formula; symmetry; system; method; result; observed
rhombohedral Al4C3; -; -; phonons at Γ and the response to a field (r2SCAN+rVV10); "static permittivity entered in the AMSET transport calculation 15.8; effective PO phonon energy ħω_PO 84 meV"; -
Zr5Ni4Al; P4/m; -; r²SCAN; "transport spin polarisation P_t (negative for minority spin) 0.00 %; lowest plasma frequency ω_p along any direction 2.24 eV; free-carrier plasma frequency along the direction where it is highest 3.32 eV; ρ_0λ 20.5 10⁻¹⁶ Ω m²; resistivity–mean free path product along the most favorable axis 13.9 10⁻¹⁶ Ω m²; resistivity times electron mean free path along the axis where the product is largest 26.8 10⁻¹⁶ Ω m²"; -
Si2Te3; P-31m; -; r2SCAN+rVV10; magnetic moment 0.00 μ_B/atom; -
Nb3Mo2Ru; Cmmm; -; r²SCAN; "theoretical density 9.66 g/cm^3; energy above the lowest-energy combination of other phases 3 meV/atom; cohesive energy (E_coh) 6.36 eV per atom; DOS(E_F) 0.57 per eV per atom"; -
MnCo6Al5; Cmmm; -; r²SCAN; "maximum local moment m_max 3.20 μB; saturation magnetisation μ_0M_s 0.00 T; absolute value of the spin polarization at E_F 0.00 %; energy advantage of parallel spin alignment over the best alternative arrangement -10 meV per magnetic atom"; -
Zr4Ga2S; C2/m; -; r²SCAN; magnetic moment 0.00 μ_B/atom; -
ThMn2Ge2; I4/mmm; -; GGA-PBEsol; "maximum spin polarization of the phonon-limited current over all directions 0.00 %; magnitude of the average transport spin polarization (electron–phonon scattering only) 0.00 %; smallest principal value of the phonon-limited resistivity tensor at 300 K 63.25 μΩ-cm"; -
Mg2Si2As3P; C2; -; Boltzmann equation in r2SCAN; "off-diagonal fraction κ_OD/κ_L at 300 K (BTE, r2SCAN) 0.32 %; κ_ph anisotropy ratio (max/min, 300 K, r2SCAN-BTE) 1.07; lowest directional κ_L at 300 K (r2SCAN, phonon BTE) 17.03 W m⁻¹ K⁻¹; average phonon linewidth-to-frequency ratio at 300 K from the Boltzmann transport equation with r2SCAN 0.64 %; r²SCAN-calculated mean κ_ph at 300 K 17.66 W m⁻¹ K⁻¹"; -
AgMg2GaS4; I-42m; temperature: 600, carriers: holes, doping: 19; r2SCAN's bands with HSE06's correction to the gap (with spin-orbit coupling); bandgap calculated with spin–orbit coupling (SOC) 3.25 eV; -
zincblende MgS; -; -; r²SCAN; "theoretical density 2.07 g/cm^3; energy above the lowest-energy combination of other phases 29 meV/atom; cohesive energy (E_coh) 3.97 eV per atom"; "MgS (Fm-3m): cohesive energy 185 kcal/mol (298 K); MgS (cubic, Fm-3m): density 2.68 g/cm³ (298 K)"
In2GeTe; I-42d; -; r²SCAN; ΔE_f -0.25 eV per atom; -
Ga2Ge2O7; P21/c; -; HSE06; theoretical bandgap energy 4.48 eV; -